CuAl2 in I4/mcm, free-standing 1.91 nm diameter [001] nanowire, 96 atoms per repeat, as Al64Cu32 by PBEsol on rescaled r2SCAN geometries -> N(EF) 0.389 states/(eV atom)
Mo5Si3 in I4/mcm, randomly placed Mo atoms on Si sites, 6.2 per 100 lattice sites, or 17% of the Si sites by DFT-PBEsol -> N(EF) 0.66 states/(eV atom)
Al in Fm3̄m, free-standing (111) nanofilm (thickness 0.69 nm), 3 monolayers by PBEsol on rescaled r2SCAN geometries -> N(EF) 0.428 states/(eV atom)
Al₃Sc in Pm3̄m, freestanding [100]-oriented nanowire, 0.8 nm in diameter,, 12 atoms/cell, cell formula Al₉Sc₃ by PBEsol on rescaled r2SCAN geometries -> N(EF) 1.01 states/(eV atom)
W in Im3̄m, freestanding [111]-oriented nanowire, 0.47 nm in diameter,, 3 atoms per period by PBEsol on rescaled r2SCAN geometries (remark: functionals differ widely on its moments) -> N(EF) 1.79 states/(eV atom)
Ru in P6₃/mmc, free-standing (0001) nanofilm (thickness 1.71 nm), 8 monolayers by DFT-r2SCAN -> N(EF) 0.936 states/(eV atom)
Ta in Im3̄m, free-standing (110) nanofilm (thickness 1.17 nm), slab of 5 atomic layers, ordered Cl adlayer (6.5 atoms/nm²) on the top surface by DFT-r2SCAN -> DOS at EF per conductor atom 1.15 states/(eV atom)
IrSi in Pnma, free-standing (101) nanofilm (thickness 0.42 nm), atomic layers: 6, termination: Ir on Si (both surfaces), as-cut outer layer spacing: 0.21 Å by PBEsol + non-self-consistent spin-orbit coupling on rescaled r2SCAN geometries (remark: partly reconstructed from the ideal cut) -> N(EF) 0.504 states/(eV atom)